{"compound": "Ag4Hg2SiGeS8", "space_group": "Pm", "method": "r²SCAN", "me* [m₀]": 0.16}
{"compound": "Mo3S2Se4", "space_group": "Cm", "system": "freestanding sheet, 2 layers thick", "method": "HISS", "me* [m₀]": 0.41}
{"compound": "LiAlTe2", "space_group": "I-42d", "method": "GGA-PBEsol", "me* [m₀]": 0.38}
{"compound": "GaAl2B2As5", "space_group": "R3m", "method": "r²SCAN", "me* [m₀]": 0.23}
{"compound": "SnSi2N4", "space_group": "P21/m", "method": "GGA-PBEsol", "me* [m₀]": 0.40}
{"compound": "WMoSeTe3", "space_group": "Pmn2_1", "system": "freestanding sheet, layer count 1", "method": "rVV10", "me* [m₀]": 0.49}
{"compound": "Cd3Zn2SeTe4", "space_group": "R3m", "method": "r²SCAN", "me* [m₀]": 0.10}
{"compound": "CsK2AsO4", "space_group": "I-42m", "method": "HSE", "me* [m₀]": 0.43}
{"compound": "RbNaCuP", "space_group": "P21/m", "method": "GGA-PBEsol", "me* [m₀]": 0.24}
{"compound": "Ba3SrSe3Te", "space_group": "Immm", "method": "GGA-PBEsol", "remark": "doubtful", "me* [m₀]": 0.37}
{"compound": "Sr2SbSnP", "space_group": "P2_1/m", "method": "GGA-PBEsol", "me* [m₀]": 0.17}
{"compound": "RaBe2P2", "space_group": "I4/mmm", "method": "HSE", "me* [m₀]": 0.29}
{"compound": "TlSe-type KInS2", "method": "GGA-PBEsol", "me* [m₀]": 0.28}
{"compound": "Al2WO6", "space_group": "P-31m", "method": "GGA-PBEsol", "me* [m₀]": 1.51}
{"compound": "Cd2Sn2PAs3", "space_group": "C2", "method": "HSE", "me* [m₀]": 0.04}
{"compound": "SrAgTaS4", "space_group": "P21/m", "method": "GAM", "remark": "doubtful", "me* [m₀]": 1.94}
{"compound": "Na3NbSe4", "space_group": "I-43m", "method": "HSE", "me* [m₀]": 0.94}
{"compound": "Al3Ga3N2P3As", "space_group": "Cm", "method": "r²SCAN", "me* [m₀]": 0.16}
{"compound": "Cu3Al3SiSe8", "space_group": "P-4", "method": "r²SCAN", "me* [m₀]": 0.21}
{"compound": "In3GaTeSeS2", "space_group": "Pm", "method": "AM05", "remark": "doubtful", "me* [m₀]": 0.23}
{"compound": "LaScO3", "space_group": "P2_1/m", "method": "HISS+SOC", "me* [m₀]": 0.71}
{"compound": "In3AlGaP2As3", "space_group": "Pm", "method": "GGA-PBEsol", "remark": "doubtful: the gap is so narrow that the bands may be inverted", "me* [m₀]": 0.03}
{"compound": "Ag2Hg6BiSbO12", "space_group": "R-3", "method": "r²SCAN", "me* [m₀]": 0.64}
{"compound": "W2Se3Te", "space_group": "P2/m", "method": "r²SCAN+D3(BJ)-ATM", "me* [m₀]": 0.51}
{"compound": "Ga4Al6P2Sb3As5", "space_group": "C2", "method": "r²SCAN", "remark": "doubtful", "me* [m₀]": 0.15}
{"compound": "Hf3Zr2SSe9", "space_group": "Cm", "method": "r²SCAN+D3(BJ)", "remark": "doubtful", "me* [m₀]": 0.54}
{"compound": "Sr4SSe3", "space_group": "P2/c", "method": "r²SCAN", "remark": "doubtful", "me* [m₀]": 0.40}
{"compound": "Y3GaCu4O8", "space_group": "C2/m", "method": "GGA-PBEsol", "me* [m₀]": 0.68}
{"compound": "La3NOS2", "space_group": "C2/m", "method": "HISS+SOC", "me* [m₀]": 0.90}
{"compound": "InAl2Ga3Se5S", "space_group": "Cm", "method": "r²SCAN-L", "remark": "doubtful", "me* [m₀]": 0.43}
{"compound": "Ba8As4SeS", "space_group": "F-43m", "method": "PBEsol+D3(BJ)", "me* [m₀]": 0.43}
{"compound": "Hf2SnS6", "space_group": "P-31m", "method": "HSE06+D3", "me* [m₀]": 0.52}